* fluorinated (111) surface of cubic bixbyite Y2O3 with 9.3 F atoms per nm², surface Y atom (bonded to 4 O and 3 F; 1.3 Å below the surface's top heavy atom; one of 8 alike): r²SCAN ΔSCF on r²SCAN+rVV10 geometries (remark: its lab check passed, but had no case like this; one of several forms of this termination; its calibration, in a metal, may not carry over; less sure for a transition metal in a compound) Y 3d5/2 binding energy (referenced to the vacuum level, calibrated to one measured line) 161.88 eV